According to LDA on r2SCAN+rVV10 geometries, a free-standing (-111) slab of monoclinic (P21/c) HfO2 with 6 cation layers (unpassivated, 44 Å² surface cell containing 2 In_Hf and 1 oxygen vacancy, dopants mid-slab) (remark: not checked against measurements) has a solution energy (taking up bixbyite In2O3 and giving off monoclinic HfO2) of 1.068 eV per In and an unsigned change in vacuum-level step relative to the undoped film of 0.12 eV.